Computed values

[r2SCAN+rVV10] unsupported (011) nanosheet comprising 8 cationic layers of orthorhombic Pca21-Hf0.5Zr0.5O2, polar axis c, Hf and Zr in alternate planes, with 1 × (O replaced by N on the positive face and H⁺ added on the negative face) per 37 Å² cell (remark: not checked against measurements): surface stress along the 5.25 Å cell edge (tensile positive) = -0.25 N/m, diagonal component of the surface stress tensor perpendicular to the 5.25 Å lattice vector (tension taken as positive) = 4.12 N/m, magnitude of the surface shear stress along the 5.25 Å cell edge = 0.23 N/m
[r2SCAN+rVV10] freestanding (110)-oriented monoclinic HfO2 (P21/c) thin film with a thickness of 8 cation layers, with 3 × (O replaced by NH) on each face per 38 Å² cell (remark: not checked against measurements): surface stress along the 5.25 Å cell edge (tensile positive) = -3.04 N/m, diagonal component of the surface stress tensor perpendicular to the 5.25 Å lattice vector (tension taken as positive) = 2.08 N/m, magnitude of the surface shear stress along the 5.25 Å cell edge = 0.29 N/m